Calculations on Ag3AuCl8 [C2/m] with HSE06 yield a theoretical energy band gap of 0.70 eV.
With r2SCAN+rVV10, we obtain for rhombohedral NpNBr [R-3m, No. 166] a theoretical energy band gap of 0.30 eV.
With r2SCAN, we obtain for monoclinic Cs2Tl3OsO6 [C2/m, No. 12] a theoretical energy band gap of 0.00 eV.
Calculations on monoclinic Sr2HgO2At2 [C2/m, No. 12] with HSE06 yield a theoretical energy band gap of 2.92 eV.
With HSE06, we obtain for Ag2ZnSeBr2 [Cmc21] a theoretical energy band gap of 2.27 eV.
With HSE06, we obtain for triclinic C14H9Cl3N2 [P-1, No. 2] a theoretical energy band gap of 4.40 eV.
Calculations on rhombohedral Pd3Se4 [R-3m, No. 166] with HSE06 yield a theoretical energy band gap of 0.00 eV.
With HSE06, we obtain for Ca3GeBr2 [Immm] a theoretical energy band gap of 0.61 eV.
Calculations on Nd3PuN4 [P2/c] with HSE06 (remark: 4f levels left out) yield a theoretical energy band gap of 0.00 eV.
Calculations on tetragonal Cs2NpI2Br4 [I4/mmm, No. 139] with HSE06 yield a theoretical energy band gap of 2.53 eV.
Calculations on triclinic C12H2AgBr2N4 [P-1, No. 2] with HSE06 yield a theoretical energy band gap of 0.55 eV.
Calculations on tetragonal MoNi5Zn4 [P4/mmm, No. 123] with r2SCAN yield a theoretical energy band gap of 0.00 eV.